Simulation summary

A Sn-for-Si substitution (SnSi) in ScPdSi in Pnma (1 in 8) was studied in SOGGA, where its density of states N(E) averaged over approximately EF ± 0.4 eV equals 0.542 states/eV per atom.

MgCuSb in Pnma was studied in SCAN+rVV10, where its density of states N(E) averaged over approximately EF ± 0.4 eV equals 0.134 states/eV per atom.

A Pb-for-In substitution (PbIn) in Zr6PdIn in Pm-3 (1 in 4) was studied in HSE06, where its density of states N(E) averaged over approximately EF ± 0.4 eV equals 0.780 states/eV per atom.

A neutral Al antisite on the Hf site (AlHf) in Hf2Zr2Al3 in Cmmm (28-atom cell) was studied in PBEsol, where its density of states N(E) averaged over approximately EF ± 0.4 eV equals 0.609 states/eV per atom.

Within HSE06, a Co-for-Sc substitution (CoSc) in rock salt ScSe in Fm-3m (1 in 16) is found to have a density of states N(E) averaged over approximately EF ± 0.4 eV of 0.428 states/eV per atom.

Within optB86b-vdW, a Bi-for-Te substitution (BiTe) in 1T-NbTe2 (25% Bi) is found to have a density of states N(E) averaged over approximately EF ± 0.4 eV of 0.691 states/eV per atom.

A neutral vacancy on the Ge sublattice (VGe) in Y2Zn6Ge3 in P31m (33-atom cell) was studied in PBEsol, where its density of states N(E) averaged over approximately EF ± 0.4 eV equals 0.270 states/eV per atom.

A neutral Mn antisite on the Au site (MnAu) (site 2 of 3) in MnAu5Cu2 in Pbam (32-atom cell) was studied in r2SCAN, where its density of states N(E) averaged over approximately EF ± 0.4 eV equals 0.309 states/eV per atom, its spin polarisation near the Fermi level equals -14.55 %, its cell spin magnetic moment equals 22.29 Bohr magnetons and its largest local spin magnetic moment μ_spin equals 4.320 Bohr magnetons.

A neutral vacancy on the Pt sublattice (VPt) in Y2PtSi3 in Fmmm (24-atom cell) was studied in r2SCAN+SOC, where its density of states N(E) averaged over approximately EF ± 0.4 eV equals 0.347 states/eV per atom.

Within r2SCAN, a neutral Ag antisite on the Ga site (AgGa) in Ba4Ag2Ga in R-3m (28-atom cell) is found to have a density of states N(E) averaged over approximately EF ± 0.4 eV of 0.773 states/eV per atom.

Sc4BiTe2Se in P2/m was studied in r2SCAN, where its density of states N(E) averaged over approximately EF ± 0.4 eV equals 0.576 states/eV per atom.

Ga substituting for Ge (5-fold site) in CaZn4Ge3 in P4/mmm (1 in 12) was studied in PBEsol, where its density of states N(E) averaged over approximately EF ± 0.4 eV equals 0.203 states/eV per atom.